partially I-substituted Ge(111):H (one H per top Ge atom, 4.8 H nm⁻² exchanged for I), removal of one surface atom as GeI2(g), 1.25 nm² cell by HSE06//r2SCAN+rVV10 (remark: not checked against measurements; an upper bound) -> ΔE_rem (minimum over sites found, any ligands supplied by the surface) 3.69 eV
Si(110), with one H on each top Si atom, after replacing 4.8 H per nm² by Cl, removal of one surface atom as SiCl4(g), 1.25 nm² cell by rev-vdW-DF2//r2SCAN+rVV10 (remark: not checked against measurements; an upper bound) -> ΔE_rem (minimum over sites found, any ligands supplied by the surface) 5.43 eV
initially clean amorphous HfO₂ with 5.0 O atoms per nm² each replaced by 2 Br, removal of one surface atom as HfBr4(g), 1.20 nm² cell by RPBE//r2SCAN+rVV10 (remark: not checked against measurements; a rebuilt layer, which a real surface needn't reach; an upper bound; one patch of a glass that a learned potential made) -> ΔE_rem (minimum over sites found, any ligands supplied by the surface) -0.69 eV
(0001) surface of α-Al₂O₃ with 7.3 HBr per nm² adsorbed on the clean surface, removal of one surface atom as H2O(g), 1.37 nm² cell by HSE06//r2SCAN+rVV10 (remark: not checked against measurements; a rebuilt layer, which a real surface needn't reach; an upper bound) -> ΔE_rem (minimum over sites found, any ligands supplied by the surface) 1.89 eV